Calculated properties

compound  functional  remark  thermochemical threshold E_th(0 K) [eV]
the gas-phase dissociative electron attachment e⁻ + TiCl3(OH) → TiCl3 + OH⁻  PBE0-D3(BJ)//ωB97X-D3(BJ)  not checked against measurements  2.67
the gas-phase ion-pair formation e⁻ + HfH2 → HfH⁺ + H⁻ + e⁻  B2GP-PLYP-D3(BJ)//ωB97X-D3(BJ)  not checked against measurements  9.05